First-principles data

crystal, theory, remark, thermodynamic energy threshold E_thr at 0 K [eV]
dissociative electron capture by gaseous TeH(SH) to form the TeH⁻ anion and neutral SH, PBE0-D3(BJ)//ωB97X-D3(BJ), not checked against measurements, 0.18